{"compound": "Nb4WSe10", "space_group": "Cm", "system": "neutral Nb vacancy (site 4 of 4), 45-atom cell, from the pure elements", "method": "HSE06 hybrid DFT", "remark": "doubtful: it includes the strain energy of another functional's geometry", "formation energy [eV]": 5.4}
{"compound": "Ti6PdSn", "space_group": "Pm-3", "system": "V(Ti)^{0} defect, periodic cell with 32 atoms", "method": "DFT (PBEsol)", "density of states within about 0.4 eV of the Fermi level [states/eV per atom]": 1.280}
{"compound": "TiMo3Te8", "space_group": "Cm", "system": "I(Te) defect (site 1 of 4), 1 out of 16", "method": "r2SCAN+rVV10", "substitution energy [eV]": -0.6}
{"compound": "InAl7P6As2", "space_group": "Cm", "system": "S(As) defect (site 1 of 2), 1 out of 4", "method": "r2SCAN+D3(BJ)", "calculated widest gap near the Fermi level [eV]": 1.452, "calculated gap between filled and empty levels [eV]": 0.000}
{"compound": "Co4PdAl5", "space_group": "P4/mmm", "system": "(110)-oriented surface, 7.9 Å thick film", "method": "WC", "work function [eV]": 4.7}
{"compound": "Se", "space_group": "Cmcm", "system": "(100) surface, 12.4 Å film", "measured": "Se (gray, P3121): work function = 5.9 eV (listed as electronic, not thermal, work function)", "method": "DFT (PBEsol)", "remark": "doubtful", "work function [eV]": 4.7}
{"compound": "Nd2Bi3SbO8I2", "space_group": "I4mm", "method": "HSE06 hybrid DFT", "largest spin moment on one atom [μB]": 2.829}
{"compound": "TaWMo2P4", "space_group": "P3m1", "system": "(11-20) surface, 8.1 Å film", "method": "r2SCAN+SOC", "work function [eV]": 4.5}
{"compound": "Ta6WC7", "space_group": "C2/m", "method": "SevenNet-0 (machine-learned potential)", "bulk modulus [GPa]": 321}
{"compound": "Sr2Au4Ge3As", "space_group": "P-4m2", "system": "V(Au)^{0} defect (site 1 of 3), periodic cell with 30 atoms", "method": "rev-vdW-DF2", "density of states within about 0.4 eV of the Fermi level [states/eV per atom]": 0.394}
{"compound": "Cu2FeSiS4", "space_group": "Pmn21", "system": "Ge substituting for Si, 1 in 4", "method": "DFT (PBEsol)", "substitution energy [eV]": 0.8}
{"compound": "YAlC", "space_group": "Cmcm", "system": "Zn(Al) defect, 1 out of 12", "method": "DFT (PBEsol)", "substitution energy [eV]": 0.7}